DFT results

ωB97M-V/C-PCM//B3LYP-D4 predicts that Si–N bond cleavage in the silicon nitride cluster model Si(NH2)3-N(SiH3)2 by HF with acetic acid in aqueous solution (microsolvated by 3 additional H2O, c(preassociated etchant) = 1 mol/L, associative path) (remark: this method missed its lab check; the change with temperature is unreliable; probably overstates the barrier, as another protonated group would leave first; another path, with a much lower barrier, may be taken instead; ωB97M-V's Si-N barriers are far below those from measured etch rates) has a log10 of the Eyring rate constant per bond (s⁻¹) at 80 °C and 1 M preassociated etchant of -0.5.